{"compound": "CdCsGdS₃", "space_group": "No. 63", "method": "r²SCAN+rVV10", "hole mass along the b-axis [m_e]": 1.5, "a-axis hole effective mass [m_e]": 1.8, "effective mass of holes in the c direction [m_e]": 3.5}
{"compound": "CaSnIrO6", "space_group": "P-31c", "method": "DFT-r2SCAN", "in-plane (ab) hole effective mass [m_e]": 2.4, "effective mass of holes in the c direction [m_e]": 10}
{"compound": "ordered CdGeAs₁.₅P₀.₅", "space_group": "No. 5", "method": "r²SCAN+rVV10", "hole eff. mass (15° from bc-plane normal) [m_e]": 0.12, "hole mass along the b-axis [m_e]": 0.40, "m_h* (15° from c) [m_e]": 0.41}
{"compound": "C₁₈H₁₈Br₂O₁₀", "space_group": "No. 2", "method": "r²SCAN+rVV10", "a-axis hole effective mass [m_e]": 1.9, "m_h* (12° from c) [m_e]": 50}
{"compound": "RbCuC2", "space_group": "P42/mmc", "method": "DFT-r2SCAN", "in-plane (ab) hole effective mass [m_e]": 0.89}
{"compound": "Cs₂F₆KZr", "space_group": "No. 148", "method": "DFT-r2SCAN", "in-plane (ab) hole effective mass [m_e]": 37}
{"compound": "AgBe₄O₇Sb", "space_group": "No. 186", "method": "DFT-r2SCAN", "in-plane (ab) hole effective mass [m_e]": 2.5, "effective mass of holes in the c direction [m_e]": 6.0}
{"compound": "ZnGa2TeO6", "space_group": "C2/c", "method": "DFT-r2SCAN", "hole mass m_h at 21 degrees from [101] [m_e]": 2.5, "hole mass along the b-axis [m_e]": 5.3, "hole mass m_h at 13 degrees from [101̄] [m_e]": 5.5}
{"compound": "C11H14N2O4S", "space_group": "P21", "method": "r²SCAN+rVV10", "m* of holes at 3° from the a-axis [m_e]": 2.5, "hole mass along the b-axis [m_e]": 11, "m_h at 3° to the (001) plane normal [m_e]": 25}
{"compound": "BiMg2VO6", "space_group": "Pnma", "method": "DFT-r2SCAN", "effective mass of holes in the c direction [m_e]": 2.6, "hole mass along the b-axis [m_e]": 3.8, "a-axis hole effective mass [m_e]": 16}
{"compound": "C₃₆H₃₆N₂O₃Zn", "space_group": "No. 5", "method": "r²SCAN+rVV10", "hole mass m_h at 2 degrees from [101̄] [m_e]": 8.4, "hole mass m_h at 17 degrees from [101] [m_e]": 19, "hole mass along the b-axis [m_e]": 39}
{"compound": "C₁₇H₁₄Cl₂O₃", "space_group": "No. 2", "method": "r²SCAN+rVV10", "m* of holes at 11° from the a-axis [m_e]": 37}
{"compound": "AgRhSe2", "space_group": "P63/mmc", "method": "DFT-r2SCAN", "in-plane (ab) hole effective mass [m_e]": 2.7, "effective mass of holes in the c direction [m_e]": 1.1}
{"compound": "NOBr (nitrosyl bromide)", "space_group": "No. 14", "method": "r²SCAN+rVV10", "m_h at 7° to the (001) plane normal [m_e]": 1.3, "hole mass along the b-axis [m_e]": 2.7, "m* of holes at 7° from the a-axis [m_e]": 4.9}
{"compound": "Ba5Os3O15Cl", "space_group": "P63cm", "method": "DFT-r2SCAN", "effective mass of holes in the c direction [m_e]": 21}
{"compound": "CsNpScSe₅", "space_group": "No. 63", "method": "r²SCAN+rVV10", "a-axis hole effective mass [m_e]": 0.20, "effective mass of holes in the c direction [m_e]": 0.67, "hole mass along the b-axis [m_e]": 7.9}
{"compound": "trigonal lanthanum trifluoride", "method": "DFT-r2SCAN", "in-plane (ab) hole effective mass [m_e]": 7.9, "effective mass of holes in the c direction [m_e]": 1.0}
{"compound": "BrO₄Tl", "space_group": "No. 62", "method": "DFT-r2SCAN", "a-axis hole effective mass [m_e]": 1.2, "effective mass of holes in the c direction [m_e]": 1.3, "hole mass along the b-axis [m_e]": 8.0}
{"compound": "C₁₅H₁₇FN₂O₅", "space_group": "No. 4", "method": "r²SCAN+rVV10", "hole mass along the b-axis [m_e]": 4.1, "a-axis hole effective mass [m_e]": 13}
{"compound": "C₁₆H₁₃N₃S₂", "space_group": "No. 4", "method": "r²SCAN+rVV10", "hole mass along the b-axis [m_e]": 1.9, "a-axis hole effective mass [m_e]": 9.6}
{"compound": "Li₃P₁₁", "space_group": "No. 8", "method": "DFT-r2SCAN", "m* of holes at 11° from the a-axis [m_e]": 0.45, "hole mass along the b-axis [m_e]": 0.85, "m_h at 11° to the (001) plane normal [m_e]": 1.3}
{"compound": "Ga₂Sb₄Sr₃", "space_group": "No. 15", "method": "r²SCAN+rVV10", "m_h at 20° to the (001) plane normal [m_e]": 0.14, "m* of holes at 20° from the a-axis [m_e]": 0.44, "hole mass along the b-axis [m_e]": 0.45}
{"compound": "orthorhombic lithium titanyl phosphate", "method": "DFT-r2SCAN", "hole mass along the b-axis [m_e]": 1.6, "effective mass of holes in the c direction [m_e]": 3.9, "a-axis hole effective mass [m_e]": 6.0}
{"compound": "CaGa₂Te₄", "space_group": "No. 97", "method": "r²SCAN+rVV10", "in-plane (ab) hole effective mass [m_e]": 0.84, "effective mass of holes in the c direction [m_e]": 0.18}